{"formula": "wurtzite AlN alloyed with Zn and Ti at 16.7% and 16.7% of the cation sites, respectively", "case": "(0001) thin film, -1% epitaxial strain, one Al32Zn8Ti8N48 SQS supercell, lowest unconstrained path found for ferroelectric switching of 48 f.u.", "xc": "DFT (r2SCAN)", "remark": "not checked against measurements", "switching barrier [meV per formula unit]": 85.6}
{"formula": "dissociation of adsorbed CH3CH2CH2C into adsorbed CH3CH2CHC and H on the Co/Si-terminated CoSi2(110) surface", "xc": "RPBE//rev-vdW-DF2", "activation barrier from the adsorbed reactant [eV]": 1.02}
{"formula": "monoclinic Al7BN8", "sg": "Cm, no. 8", "case": "Pb_B, ordered alloy", "xc": "DD-RSH-CAM", "remark": "spin-orbit coupling matters here, and is left out; a charge may not be stable; this method missed its lab check", "transition level above valence band (+1/0) [eV]": 3.43, "transition level below conduction band (+1/0) [eV]": 2.46, "transition level above valence band (0/-1) [eV]": 3.49, "transition level below conduction band (0/-1) [eV]": 2.40}
{"formula": "the gas-phase dissociation S(NEt2)2 → S(NEt2) + NEt2", "xc": "PBE0-D3(BJ)//ωB97X-D3(BJ)", "remark": "not checked against measurements", "bond dissociation energy at 0 K [eV]": 1.86}
{"formula": "interstitial C near the interface of SiO2 on 4H-SiC(1-100)", "case": "2.4 Å into the 4H-SiC from interface 1, bonded to 1 C + 2 Si at charge +2, bonded to 1 C + 3 Si at charge -2", "xc": "hybrid DFT (HSE06)", "remark": "one site in one model; the defect moves or rebonds away from this site; its depth differs with its charge; this method missed its lab check; includes rebonding", "vertical level above valence band of 4H-SiC (charge 0 to -1) [eV]": 3.58, "relaxation energy after the vertical transition (charge 0 to -1) [eV]": 1.08, "vertical level above valence band of 4H-SiC (charge -1 to 0) [eV]": 1.91, "relaxation energy after the vertical transition (charge -1 to 0) [eV]": 0.59, "mass-weighted displacement ΔQ between the charge states (0/-1) [amu^½ Å]": 4.4}
{"formula": "molybdenum at the coincidence interface of rhodium (111) with silicon-terminated 3C-SiC(111)", "case": "solute occupying the most open Rh site, one per 0.75 nm², surface cells matched 4:3, rotated by 30°, SiC strained 0.7% and 0.7%", "xc": "DFT (r2SCAN)", "remark": "not checked against measurements; an idealized interface, with no sites tried inside the SiC", "segregation energy from a substitutional site in bulk Rh (negative if bound) [eV]": 1.13}
{"formula": "substitutional indium (In_Hf) near the interface in an amorphous HfO2-on-InGa3Zn2O8 stack, both layers amorphous", "case": "within a-HfO2, 1.8 Å beyond interface 1, first shell of 6 O", "xc": "hybrid DFT (HSE06)", "remark": "one site in one model; a metastable level; this method missed its lab check", "transition level above valence band of amorphous InGa3Zn2O8 (0/-1) [eV]": 1.44, "transition level below conduction band of amorphous InGa3Zn2O8 (0/-1) [eV]": 1.42, "transition level above valence band of amorphous HfO2 (0/-1) [eV]": 0.89, "transition level below conduction band of amorphous HfO2 (0/-1) [eV]": 4.66}
{"formula": "H diffusion along the coherent interface of Ir(111) with Ru(0001)", "case": "1:1 coincidence cell, rotation angle 0°, Ru strained by 0.5% and 0.5%", "xc": "RPBE", "remark": "the same calculation in r2SCAN missed its lab check; an idealized interface; the defect probably lies lower away from the interface", "energy of the interstitial H above the most stable state of H there [eV]": 0.00}
{"formula": "monoclinic HfO2", "sg": "P21/c", "case": "Sc on Hf's site next to interstitial Cu, charge -1, spin 1/2, about C1 symmetry, nucleus: Hf with 7 O at 2.08 to 2.26 Å and 1 Cu at 2.68 Å, 2.68 Å from the atom with the most spin", "xc": "hybrid DFT (HSE06)", "remark": "this charge is never the stable one", "net spin on the atom (in its Voronoi cell) [electrons]": 0.103, "net s spin on the atom (in its PAW sphere) [electrons]": 0.001, "net p spin on the atom (in its PAW sphere) [electrons]": 0.002, "net d spin on the atom (in its PAW sphere) [electrons]": 0.088}
{"formula": "(0001) surface of β-Si3N4 bearing 6.0 NH2 and 6.0 NH per nm², with 4.0 NH2 per nm² replaced by F", "case": "one impact of a neutral 25 eV Ar atom, incidence: normal, impact parameters: 1.43 Å (F, 0.2 Å deep) and 1.64 Å (H, 0.8 Å deep), slab temperature: 0 K, depth origin: topmost host atom, positive downward", "xc": "r2SCAN molecular dynamics", "remark": "one trajectory, not a mean", "depth of the projectile (at 41.9 fs) [Å]": 0.47, "depth of the projectile (at 64.4 fs) [Å]": 0.50, "depth of the projectile (at 120.1 fs) [Å]": 0.30, "depth of the projectile (at 165.5 fs) [Å]": -0.55, "depth of the projectile (at 202.3 fs) [Å]": -1.71, "depth of the projectile (at 237 fs) [Å]": -2.89}
{"formula": "4H-silicon carbide", "case": "Sc_Si–P_C pair, 4H polytype, charge 0, on the C site with 4 Si at 1.89 Å and the Si site with 4 C at 1.88 to 1.89 Å, atom: Sc with 4 C at 2.08 to 2.38 Å, 1 P at 2.43 Å and 3 Si at 2.68 Å, part of the defect", "xc": "r2SCAN ΔSCF", "remark": "such values missed their lab check, which had only other elements", "core-level Sc 2p binding-energy shift (relative to Sc on Si's site at charge -1) [eV]": 0.00, "initial-state part of the Sc 2p shift (relative to Sc on Si's site at charge -1) [eV]": 0.03, "final-state (screening) part of the Sc 2p shift (relative to Sc on Si's site at charge -1) [eV]": -0.03}
{"formula": "amorphous InGaZnO4", "case": "Zn atom (bonded to 4 O; to 5 O without the defect; 2.38 Å from the defect) at an O vacancy with one H 3.5 Å away (charge -1; as H on metal; the missing O was bonded to 3 In and 1 Zn; the metals nearest to the vacant site are Zn at 1.5 Å, Zn at 1.7 Å, Zn at 1.8 Å, Zn at 2.4 Å and Zn at 3.2 Å)", "xc": "DFT (r2SCAN)", "remark": "such values missed their lab check; a learned potential made the glass; metals trap two of the electrons, and in HSE06 such forms are almost never as stable as charge +1; includes a lasting rearrangement of the glass", "quadrupole coupling C_Q of ⁶⁷Zn [MHz]": 26.8, "field-gradient asymmetry η": 0.29}
{"formula": "hydroxylated wurtzite ZnO(0001), with 5.6 bridging OH per nm²", "case": "C atom (in C2H3O2; bonded to 2 O and C) of the adsorbed product of the step OH* + AcOH → OAc* + H2O, coverage 0.92 per nm²", "xc": "PBEsol ΔSCF on r2SCAN+rVV10 geometries", "remark": "not checked against measurements; the slab has an unscreened polarization field; the product may have lower forms; less sure, as electrons probably drifted into a level that the hole pulls down", "core-level C 1s binding-energy shift (relative to C bonded to 2 O and C in gaseous AcOH) [eV]": -3.49}
{"formula": "Ti(OiPr)4 adsorbed on Si0.5Ge0.5(100)-(2×1), with one Cl on each dimer atom", "case": "coverage 0.41 per nm², reacted: split into TiC9H21O3Cl (with Cl from the surface, unbound) and C3H7O (on Si), 1 Ti-O bond opened", "xc": "rev-vdW-DF2//r2SCAN+rVV10", "remark": "not checked against measurements; one random arrangement of the alloy; other products may be lower", "reactive adsorption energy from the gas (negative if exothermic) [eV]": -0.95}
{"formula": "interstitial O atom near the interface of a Si2N2O layer on Si(001)", "case": "Δz = 1.8 Å into Si from interface 2, 2 Si bonded in the 0 state, 2 Si in the -2 state", "xc": "hybrid DFT (HSE06)", "remark": "one site in one model", "net spin moment (charge state 0) [μB]": 0.00, "length of the O atom's shortest bond, to Si (charge state 0) [Å]": 1.596, "intrinsic atomic orbital (IAO) charge of the O atom (charge state 0) [e]": -0.92}
{"formula": "the gas-phase dissociative ionization e⁻ + Ti(NEt2)4 → Ti(NEt2)3 + NEt2⁺ (rearranged) + 2 e⁻", "xc": "r2SCAN-D4//ωB97X-D3(BJ)", "remark": "not checked against measurements", "thermochemical threshold energy at 0 K [eV]": 8.47}
{"formula": "NbN", "sg": "Fm-3m", "case": "in tension along [211], other stresses relaxed", "xc": "DFT (r2SCAN)", "remark": "in r2SCAN the structure is unstable, or nearly so, even before it's strained", "distance between the Nb-N neighbours that the load stretches most (at 0% tensile strain) [Å]": 2.206, "distance between the Nb-N neighbours that the load stretches most (at 1% tensile strain) [Å]": 2.210, "distance between the Nb-N neighbours that the load stretches most (at 2.5% tensile strain) [Å]": 2.219, "distance between the Nb-N neighbours that the load stretches most (at 5% tensile strain) [Å]": 2.237, "distance between the Nb-N neighbours that the load stretches most (at 7.5% tensile strain) [Å]": 2.257, "distance between the Nb-N neighbours that the load stretches most (at 10% tensile strain) [Å]": 2.275}
{"formula": "CH3CH2I* → CH2CH2I* + H* on Mo(110) precovered with 10.7 O/nm²", "case": "simulation cell of 1.12 nm² in the surface plane", "xc": "rev-vdW-DF2", "remark": "this method missed its lab check on clean surfaces' barriers; the layer has a lower arrangement that the search missed; the barrier may be too high, as the path starts above the reactants' lowest state; the layer rearranges into a higher form than its reference, and a lower one may exist; the clean surface's value is doubtful; further bonds break past the saddle", "energy of the transition state less that on the clean surface, both relative to the gas [eV]": 1.30}
{"formula": "Si-O bond of Si(OH)3-OCH3 (model cluster of deposited SiO2) cleaved in water by H3PO4", "case": "explicit solvation by 3 further H2O, 1 mol dm⁻³ etchant, by an associative mechanism", "xc": "B3LYP-D4/C-PCM", "remark": "this method missed its lab check", "Gibbs energy rise at 25 °C (between the two points that set ωB97M-V's barrier) [kJ/mol]": 63.8}
{"formula": "Fe_Hf defect in a free-standing 1T-HfSe2 monolayer", "xc": "rev-vdW-DF2", "most stable charge with Fermi level in mid gap [e]": -1}
{"formula": "SiH2I2* on Si-terminated tetragonal WSi2(112) precovered with 14.5 Si*/nm²", "case": "simulation cell of 1.24 nm² in the surface plane", "xc": "rev-vdW-DF2", "remark": "the surface itself rearranges; the layer rearranges into a lower form than its reference; an adsorbed state may be short-lived; the search may have missed a lower arrangement of the layer", "I-Si bond length within the adsorbate [Å]": 2.46, "Si-H bond length within the adsorbate [Å]": 1.49}
{"formula": "tetragonal (P42/nmc) HfO2:La,F with La at a cation-site fraction of 12.5% and F at an anion-site fraction of 6.25%", "case": "zero external stress, random alloy modelled by one Hf28La4O60F4 SQS", "xc": "r2SCAN+rVV10", "remark": "this method missed its lab check; the tetragonal cell is distorted, and is tetragonal only on average", "mean static permittivity (at fixed strain)": 27.0, "lowest principal static permittivity (at fixed strain)": 24.7, "middle principal static permittivity (at fixed strain)": 26.7, "highest principal static permittivity (at fixed strain)": 29.5}
{"formula": "Al(C2H5)3 adsorbed on Al/Ni-terminated NiAl(110) precovered with 3.0 Me-amd per nm²", "case": "1.64 nm² cell, Me-amd: N,N'-dimethylacetamidinate", "xc": "RPBE//rev-vdW-DF2", "remark": "the same calculation in rev-vdW-DF2 missed its lab check on clean surfaces; the clean surface's cell may differ in width; it binds differently on the clean surface", "change in adsorption energy from the clean surface (positive if weaker) [eV]": 0.19}
{"formula": "reaction in water in which H2O2, acting with the F⁻ anion, oxidizes the Si–Ge bond of Si(OH)3-GeH3 (a molecular model of SiGe)", "case": "nonconcerted oxidation, 3 additional explicit H₂O, 1 M preformed etchant complex", "xc": "B3LYP-D4/C-PCM", "remark": "this method missed its lab check; ωB97M-V's barriers for Ge and SiGe are far above those from measured etch rates", "Gibbs energy rise at 25 °C (between the two points that set ωB97M-V's barrier) [kJ/mol]": 39.3}
{"formula": "a single Mn adatom on Rh(111)", "case": "unreacted with the surface", "xc": "RPBE", "remark": "the same calculation in r2SCAN+rVV10 missed its lab check", "binding energy against the free atom (positive if bound) [eV]": 3.06}
{"formula": "Ag interstitial in a-Ga2O3", "case": "charge state q = +2, electron chemical potential at midgap, average over the cells' most stable sites", "xc": "HSE06 on r2SCAN geometries", "remark": "not checked against measurements; a learned potential made the glass", "solution energy (against a free Ag atom) [eV]": -1.56}
{"formula": "amorphous oxide of Ga and Zn in the atomic ratio 5:1", "case": "O atom (bonded to 2 Ga and 1 Zn; 3.04 Å from the defect) at interstitial H (charge -1; as a hydroxyl; nearest metals Zn at 2.3 Å, Ga at 2.3 Å, Ga at 2.4 Å, Ga at 2.7 Å and Ga at 3.0 Å)", "xc": "HSE06 on r2SCAN geometries", "remark": "such values missed their lab check; a learned potential made the glass; metals trap two of the electrons; includes a lasting rearrangement of the glass", "quadrupole coupling C_Q of ¹⁷O [MHz]": 5.66}
{"formula": "gas-phase ligand exchange Ti(CH3)2Cp2 + BH3 → TiH(CH3)Cp2 + BH2CH3", "xc": "PBE0-D3(BJ)//ωB97X-D3(BJ)", "remark": "not checked against measurements", "reaction enthalpy at 298 K [kJ/mol]": -50.8}
{"formula": "bare cubic TaN(100), distorted", "case": "O atom (bonded to 2 O) of intact adsorbed O3, coverage 0.65 per nm²", "xc": "RPBE ΔSCF on r2SCAN+rVV10 geometries", "remark": "not checked against measurements; the thin slab distorts; the surface is metastable, as it has a lower form; the slab is probably too thin, so it may be 0.4 eV off; at best metastable, as a reacted form is lower", "core-level O 1s binding-energy shift (relative to O bonded to 2 O in gaseous O3, after adding the adsorbate-free surface's work function) [eV]": -11.45}
{"formula": "H adsorbed on clean Ag(111), coverage 27.8 nm⁻²", "case": "removal of one surface atom as AgH(g), lateral cell area of 0.86 nm²", "xc": "RPBE//r2SCAN+rVV10", "remark": "not checked against measurements; a rebuilt layer, which a real surface needn't reach; an upper bound", "removal energy (at the easiest site found, with any ligands taken from the surface) [eV]": 1.63}
{"formula": "amorphous oxide of Ga and Zn in the atomic ratio 2:1", "case": "Ga atom (bonded to 5 O; to 4 O without the defect; 3.58 Å from the defect) at an O vacancy (charge +2; the missing O was bonded to 2 Ga and 1 Zn; nearest metals Ga at 1.9 Å, Ga at 2.2 Å, Zn at 2.5 Å, Ga at 3.4 Å and Ga at 3.5 Å)", "xc": "LAK on r2SCAN geometries", "remark": "such values missed their lab check; a learned potential made the glass", "quadrupole coupling C_Q of ⁷¹Ga [MHz]": -16.2}
{"formula": "hydroxylated (101) face of α-cristobalite SiO2 with 4.9 OH nm⁻² present as single silanols", "case": "band of the Si-O stretch of OH bonded to Si (mixed with the bend of OH bonded to Si; motion of the slab's own bonds; the higher in wavenumber of 2 such; one mode per cell) at the reacting site before the step O-MoOCl3* + H2S → O-MoOCl2(SH)* + HCl (earlier: MoOCl4 binds at O-H and loses Cl as HCl), lateral cell size 1.6 nm²", "xc": "rev-vdW-DF2", "remark": "not checked against measurements", "infrared intensity (per cell, field normal to the surface) [km/mol]": 10}